Calculated properties

According to r2SCAN, V_O defect in amorphous In-Ga-Zn oxide, In/Ga/Zn = 1/3/2 (realization no. 7 of the 168-atom cell) (remark: a learned potential made the glass; not checked against measurements) has a macroscopic migration barrier, highest saddle on the easiest long-range path minus deepest-site energy, q = +2 of 1.26 eV. At the r2SCAN level, Gd-doped wurtzite GaN with Gd on 16.7% of cation sites ((0001) film, biaxial strain ε = 0%, one Ga40Gd8N48 quasirandom cell, no domain walls) (remark: not checked against measurements) shows an elastic stiffness constant C11 of 281 GPa, an elastic stiffness constant C12 of 127 GPa, an elastic stiffness constant C13 of 109 GPa, an elastic stiffness constant C33 of 286 GPa and an elastic stiffness constant C44 of 74 GPa. At the PBEsol ΔSCF on r2SCAN+rVV10 geometries level, a Ta atom (in Cl3HTa; bonded to H and 3 Cl, and to 2 O of the surface) of the adsorbed product of the step O-TaCl4* + SiH4 → O-TaHCl3* + SiH3Cl (earlier: TaCl5 binds at O-H and loses Cl as HCl) on silanol-terminated SiO2 (α-cristobalite, (101) face) with 4.9 single ≡Si–OH sites per nm² (surface concentration Γ = 0.61 nm⁻²) (remark: its lab check passed, but had no case like this; its calibration, in a metal, may not carry over; the product may have lower forms; less sure for a transition metal in a compound) shows a Ta 4f7/2 core-level binding energy (CLBE, from the surface's pre-adsorption vacuum level, aligned to one measured peak) of 32.05 eV. According to r2SCAN-D4//PBE0-D3(BJ), the gas-phase reaction SiH3(NiPr2) + HF → SiH3F + HNiPr2 (remark: not checked against measurements) has a molar enthalpy of reaction, Δ_rH_m, at 298 K of -90.7 kJ/mol. At the r2SCAN+rVV10 level, the reaction [C4H9O3P]H* + MoCl5 → [C4H9O3P]MoCl4* + HCl at a full inhibitor layer of butylphosphonic acid (bound by BuPO3H2 → PC4H10O3* + H*; 3.8 per nm²) on clean TiSi2(001) with the C54 structure (1.57 nm² supercell) (remark: not checked against measurements; from a constrained structure, not a true saddle; the constraint may raise the top; the products lie above the transition state; the slab has a lower form) shows a TS energy relative to separated reactants of -0.70 eV. According to rev-vdW-DF2//r2SCAN+rVV10, the reaction MoCl5 → MoCl4* + Cl* at a full inhibitor layer of butanethiol (bound by BuSH + OH* → C4H9S* + H2O; 2.7 per nm²) on amorphous TiO2 with 4.1×10¹⁴ OH/cm² (1.46 nm² supercell) (remark: not checked against measurements; one patch of a glass that a learned potential made) has a reaction energy from the separated reactants to the adsorbed products of -0.74 eV. According to rev-vdW-DF2, cyclo-[C(CH(CH2)2)CCHC(CH3)(O)CCH] on Ru(10-15) has a minimum adsorbate–surface C–Ru distance of 2.10 Å, a minimum adsorbate–surface O–Ru distance of 2.05 Å, a maximum C-C bond length within the adsorbate of 1.56 Å and a C-O bond length of the adsorbed species of 1.45 Å. At the r2SCAN level, substitutional H on an O site (H_O) in low-density amorphous InGaZnO4 (5.24 g/cm³) (charge: +1, H–Ga bond: 1.58 Å, nearest O to H: 2.61 Å) (remark: a learned potential made the glass; this method's wavenumbers just missed their lab check) shows a frequency of the highest harmonic H mode of 1771 cm^-1 and a Bader charge of H of -0.42 e. At the LAK on r2SCAN geometries level, an O atom (of a hydroxyl; neighbours In at 2.12 Å (which has 6 O), In at 2.12 Å (5 O); H at 0.992 Å; 0.99 Å from the defect) at interstitial H (charge -1; as a hydroxyl; nearest metals In at 2.6 Å, In at 2.6 Å, In at 2.6 Å, In at 2.7 Å and In at 3.4 Å) in amorphous In-Ga-Zn-O (In:Ga:Zn = 10:1:1) (remark: such values missed their lab check; a learned potential made the glass; it may ionize in a larger cell; metals trap two of the electrons, and in HSE06 such forms are almost never as stable as charge +1) shows a nuclear quadrupole coupling constant C_Q of ¹⁷O of 6.60 MHz and a ηQ of 0.60. According to scalar-relativistic r2SCAN, an isolated system of one neutral ruthenium atom and one neutral iodine atom (unrestricted formalism, lowest electronic state obtained) (remark: spin-contaminated, so the true ground state's may differ) has a difference between the numbers of majority- and minority-spin electrons at 0.5 Å of 1. According to r2SCAN + T-matrix and Boltzmann transport, Pt on the Si site (Pt(Si)) in 4H-SiC [P6_3mc] (4H, Si(h) site, charge state -1, 3 unpaired electrons, free-carrier scattering neglected, defect concentration 1×10²⁰ cm⁻³, directionally averaged) (remark: this method missed its lab check on dopants that give free carriers; the defect's scattering is probably a little low; leaves out scattering by the defect's spin or reorientation) has a relative reduction in κph (300 K) of 68 % and an added lattice thermal resistivity Δ(1/κL) at 300 K of 5.0 m K/kW. At the ωB97M-V//ωB97X-D3(BJ) level, the gas-phase dissociative ionization e⁻ + SnCl3(O2CH) → SnCl2(O2CH)⁺ + Cl + 2 e⁻ (remark: not checked against measurements) shows an Eth (thermochemical, 0 K) of 11.42 eV. At the r2SCAN+rVV10//rev-vdW-DF2 level, Ni(tmeda)Cl2 adsorbed on Al/Ni-terminated NiAl(110) (tmeda: tetramethylethylenediamine) (remark: the same calculation in rev-vdW-DF2 missed its lab check on binding energies; may be bound too weakly, as this method favours another spin) shows a harmonic-oscillator adsorption free energy at 10 Pa, 200 °C of -0.17 eV, a harmonic-oscillator adsorption free energy at 10 Pa, 300 °C of 0.09 eV and a harmonic-oscillator adsorption free energy at 10 Pa, 400 °C of 0.34 eV. At the r2SCAN + dilute-defect thermodynamics with r2SCAN vibrations level, interstitial Ni (Ni(i)) in Ni5Al3 [Cmmm] (Ni–Ni dumbbell at Ni site, axis close to ⟨010⟩, lattice setting a < b) (remark: not checked against measurements) shows a log10 of the equilibrium defect site fraction (per lattice site) at 400 °C, on-stoichiometry of -25.9, a log₁₀ of the thermal-equilibrium defect concentration per lattice site at 400 °C for an 0.2 at.% Al excess of -26.4 and a log₁₀ of the thermal-equilibrium defect concentration per lattice site at 400 °C for an 0.2 at.% Ni excess of -25.5. At the LAK on r2SCAN geometries level, an In atom (neighbours O at 2.11, 2.15, 2.18, 2.20 and 2.21 Å; nearest metal In at 3.13 Å; 2.14 Å from the defect) at an O vacancy (charge +1; the missing O was bonded to 3 In and 1 Ga; nearest metals In at 1.9 Å, In at 2.1 Å, Ga at 2.2 Å, In at 2.7 Å and Ga at 3.3 Å) in amorphous In-Ga oxide (In:Ga = 2:1) (remark: not checked against measurements; a learned potential made the glass; the isotropic part lacks core polarization; this form is never the stable one in HSE06) shows a ¹¹⁵In Fermi contact hyperfine coupling of 767 MHz, a smallest-magnitude principal value of the ¹¹⁵In hyperfine tensor of 721 MHz, a ¹¹⁵In A-tensor principal value (middle by absolute value) of 722 MHz and an A_max(¹¹⁵In) (hyperfine principal value of largest magnitude) of 857 MHz. According to optB88-vdW//rev-vdW-DF2, the reaction acac* → CH3C(O)CHC(CH2)O* + H* on Mo(111) (acac: acetylacetonate) (remark: the same calculation in rev-vdW-DF2 missed its lab check) has an Ea from the adsorbed reactant of 0.43 eV. At the optB88-vdW//rev-vdW-DF2 level, the reaction Ti(CH3C(CH2)CH3)(N(CH3)2)2Cl* → Ti(N(CH3)2)2Cl* + CH3C(CH2)CH3* on Al-terminated γ-TiAl(110) (remark: the same calculation in rev-vdW-DF2 missed its lab check; the program warned about an electronic state) shows an Ea from the adsorbed reactant of 0.55 eV. At the HSE06+rVV10 on r2SCAN+rVV10 geometries level, one Cu atom on a free-standing 1H-WSe2 monolayer with an Se tetravacancy, two adjacent sites vacant in both the top and bottom faces (remark: not checked against measurements; leaving the opening costs more) shows an out-of-plane migration barrier through the layer from the landing site of 1.24 eV. According to r2SCAN+rVV10, a ferroelectric Pca2_1 HfO2(001) film sandwiched between C-terminated TaC(111) electrodes under short-circuit conditions (8 cation planes thick, rock-salt TaC strained to fit the film, single domain, polarization counted from cubic fluorite, at the interface that the polarization points away from) (remark: not checked against measurements; an electrode reconstructed; an interface reacted) has an areal number density of film Hf to electrode C contacts of 14.0 per nm², a closest Hf(film)···C(electrode) contact of 2.30 Å, a mean contact distance d(Hf_film–C_electrode) of 2.52 Å, an areal number density of film Hf to electrode Ta contacts of 20.4 per nm², a closest Hf(film)···Ta(electrode) contact of 3.33 Å and a mean contact distance d(Hf_film–Ta_electrode) of 3.76 Å. At the r2SCAN+rVV10//rev-vdW-DF2 level, the reaction Al(N(CH3)2)2* + ScI3* → Al(N(CH3)2)2I* + ScI2* on Al/Sc-terminated Al3Sc(111) (remark: this method puts whole depositions too far uphill) shows a reaction energy with each species adsorbed separately of 0.78 eV. At the LAK on r2SCAN geometries level, an O atom (bonded to 2 In and 1 Ga; 2.78 Å from the defect) at an O vacancy (charge +2; the missing O was bonded to 4 In; nearest metals In at 2.0 Å, In at 2.3 Å, In at 2.4 Å, In at 2.4 Å and Ga at 3.3 Å) in amorphous In-Ga-Zn oxide (In:Ga:Zn = 3:1:2) (remark: such values missed their lab check; a learned potential made the glass; includes a lasting rearrangement of the glass) shows a nuclear quadrupole coupling constant C_Q of ¹⁷O of 4.81 MHz. At the r2SCAN level, an O vacancy occupied by two H in amorphous In-Zn oxide with In:Zn = 5:1 (avg. over sites) (remark: a learned potential made the glass; not checked against measurements; the RPA puts such levels lower in energy) shows a charge-state transition level (0/2+) under the CBM of -1.31 eV and a CTL (+2/0) depth from the CBM, including any downhill hop at each charge of -1.22 eV. At the PBE0-D3(BJ)//ωB97X-D3(BJ) level, the gas-phase dissociative electron attachment e⁻ + AlH2(NH3) → AlH(NH3) + H⁻ (remark: not checked against measurements) shows an Eth (thermochemical, 0 K) of 1.95 eV. At the B2GP-PLYP-D3(BJ)//ωB97X-D3(BJ) level, the gas-phase reaction e + ZnFBr → ZnF + Br⁺ + 2e (remark: not checked against measurements) shows an Eth (thermochemical, 0 K) of 15.46 eV.